{"compound": "perovskite CaCrO3", "system": "transition: Néel", "measured": "Néel temperature = 90 K (perovskite)", "method": "HSE06 fit to orders, Monte Carlo", "Néel temperature by the fit to orders in HSE06 [K]": 76}
{"compound": "CoPt3O6", "space_group": "Cmmm", "system": "transition: Néel", "method": "HSE06 fit to orders, Monte Carlo", "Néel temperature by the fit to orders in HSE06 [K]": 4}